First-principles data

Pd2Si (P-62m), dissolved Mn, rich limits set by the pure elements or spontaneous vacancies, ignoring other compounds by r2SCAN (remark: this method missed its lab check) → Q (V_Pd mechanism, equilibrium, Pd-rich, from the most stable site) 4.33 eV, equilibrium activation energy Q for diffusion via Pd vacancies in the Si-rich limit, measured from its lowest-energy site 1.64 eV